Computed values

We ran GAM on the (100) face of tetragonal Pt$_4$Ni$_4$Ga (I4/mmm, #139) (7.8 Å film) and found that its density of states within about 0.2 eV of the Fermi level is 1.336 states/eV per atom, its spin polarisation near the Fermi level is -67.54 % and its largest spin moment on one atom is 0.694 μB.

When a slab cut parallel to the (010) plane of Sc$_3$Sb$_2$Te (about 12 Å thick ({110} on the underlying cubic axes), with As for the outermost Sb) is calculated with HSE06 hybrid DFT, the density of states within about 0.2 eV of the Fermi level is 0.613 states/eV per atom.

When the (010) face of monoclinic La$_2$Co$_2$Ge$_2$N (C2/m, #12) (5.9 Å film) is calculated with vdW-DF3-opt2, the density of states within about 0.2 eV of the Fermi level is 0.937 states/eV per atom.

We ran r2SCAN meta-GGA on a slab cut parallel to the (11$\bar{2}$0) plane of Ta$_3$TiC$_4$ (about 8 Å thick ({110} on the underlying cubic axes), with V for the outermost Ta) and found that its density of states within about 0.2 eV of the Fermi level is 0.411 states/eV per atom.

When the (001) face of tetragonal Pt$_2$Ag$_3$ (P4$_2$/m, #84) (8.0 Å film) is calculated with r²SCAN+SOC, the density of states within about 0.2 eV of the Fermi level is 0.684 states/eV per atom.

We ran DFT (PBEsol) on the (100) face of monoclinic V$_5$Pd$_7$ (C2/m, #12) (4.1 Å film) (remark: doubtful) and found that its density of states within about 0.2 eV of the Fermi level is 1.206 states/eV per atom, its spin polarisation near the Fermi level is 6.37 % and its largest spin moment on one atom is 1.520 μB.

We ran r²SCAN+SOC on the (0001) face of rhombohedral Nb$_4$W$_3$ (R$\bar{3}$m, #166) (6.5 Å film) and found that its density of states within about 0.2 eV of the Fermi level is 1.441 states/eV per atom.

When the (010) face of monoclinic La$_3$Pd$_2$Sn$_4$ (C2/m, #12) (9.4 Å film) is calculated with r2SCAN meta-GGA, the density of states within about 0.2 eV of the Fermi level is 0.573 states/eV per atom.